First-principles data

* Mg3CuAl3Ge2 in #189, (10-10)-oriented surface, 11.6 Å slab: LDA work function 4.04 eV
* SrAuZn2Ge in #42: PBEsol+SOC density of states within about 0.4 eV of the Fermi level 0.322 states/eV per atom
* ilmenite-type zinc metastannate, (11-20)-oriented surface, 8.0 Å slab: HSE06 mean distance to the nearest neighbour 1.992 Å, distance between the film's outermost nuclei 7.168 Å, shortest distance between two atoms 1.948 Å
* K2SrCd2O4 in #12, (010)-oriented surface, 5.6 Å slab: HSE06 calculated smallest direct gap 2.704 eV
* InAu2SbBi2, thin film exposing the (11-20) face, thickness: approx. 9 Å, indexing: ordered cell, substitution: Ag for outermost In: PBEsol density of states within about 0.2 eV of the Fermi level 0.441 states/eV per atom
* Sc4InS2 in #63, V_In^× center, pure-element reservoirs, 28-atom supercell: r2SCAN formation energy 2.43 eV
* WTiMo2Se8 in #44, Mo_Se^× center (site 4 of 4), pure-element reservoirs, 24-atom supercell: MACE-MPA-0 (machine-learned potential) (remark: doubtful: it includes the strain energy of another functional's geometry) formation energy 3.61 eV
* Zn2Sn2GeO8 in #12, (100)-oriented surface, 5.2 Å slab: r2SCAN (remark: doubtful: it includes the strain energy of another functional's geometry) surface energy 0.35 J/m²